First-principles data

vdW-DF2 gives fluorite-type CoSi2 (+0.8% (001) biaxial strain) (remark: without LO-TO splitting) a highest zone-center phonon of 301 cm-1.